Computed values

non-crystalline SiO2 with 4.1 surface OH groups per square nanometer, reaction O-H* + HfCpCl3 → O-Hf(C5H5)Cl2* + HCl (HfCpCl3 = trichloro(cyclopentadienyl)hafnium) at a full inhibitor layer of acetic acid (bound by AcOH + OH* → C2H3O2* + H2O; 3.4 per nm²), in-plane cell area 1.45 nm²; r²SCAN+rVV10 (remark: an unconfirmed saddle; one patch of a glass that a learned potential made; the slab has a lower form); Bader charge of the reacting O atom at the transition state -1.55 e; Bader charge of the reacting H atom at the transition state 0.39 e; Bader charge of the reacting Hf atom at the transition state 2.46 e; Bader charge of the reacting Cl atom at the transition state -0.36 e